Calculated properties

Formula & Symmetry & Theory & Remark & Result \\
\hline
Yb₇Ni₄Sn₁₃ & P4/m, no. 83 & r2SCAN meta-GGA & - & average Bader volume of Yb 17.8 Å³; average Bader volume of Ni 16.5 Å³; average Bader volume of Sn 28.3 Å³ \\
CaAgFeF₆ & P4₂nm, no. 102 & r2SCAN+U & - & electric field gradient (EFG) V_zz at silver nuclei -3.38 ×10²¹ V/m²; EFG asymmetry parameter η at the Ag site 0.75; electric field gradient (EFG) V_zz at calcium nuclei 1.48 ×10²¹ V/m²; EFG asymmetry parameter η at the Ca site 0.14; magnitude of C_Q(Ca) 1.46 MHz; highest Ca NQR frequency 0.313 MHz \\
ScZrAl & I4mm & r2SCAN meta-GGA & metallic, and in good metals electrons carry most of the heat & ratio of bulk modulus to shear modulus 1.99; compressional wave velocity 5.81 km s⁻¹; transverse sound velocity 3.19 km s⁻¹; mean acoustic wave velocity 3.55 km s⁻¹; Debye temperature (Θ_D) 384 K; κ_L,min 0.89 W m-1 K-1 \\
ScCuAg & P4/nmm, no. 129 & r2SCAN meta-GGA & - & spectral reflectance R(λ) at 450 nm 44 %; spectral reflectance R(λ) at 550 nm 53 %; spectral reflectance R(λ) at 633 nm 47 %; spectral reflectance R(λ) at 650 nm 46 % \\
Na₂Er₂B₂TeO₁₀ & P2₁/c, no. 14 & r2SCAN meta-GGA & - & mean Bader effective charge Q_B of Na 0.89 e; mean Bader effective charge Q_B of Er 2.26 e; mean Bader effective charge Q_B of B 2.41 e; mean Bader effective charge Q_B of Te 3.43 e; mean Bader effective charge Q_B of O -1.46 e \\
Co₃ZnN & Pm3̄m, no. 221 & r2SCAN meta-GGA & - & B_0 218 GPa \\
AgVF₆ & R3̄, no. 148 & r2SCAN meta-GGA & - & E_above_hull 0.0 meV atom⁻¹; cohesive energy (E_coh) 4.16 eV per atom; theoretical density 4.08 g/cc \\
Ni2In-type dirubidium sulfide & - & r2SCAN+rVV10 & - & in-plane (ab) hole effective mass 1.9 m_0; c-axis hole effective mass 0.50 m_0 \\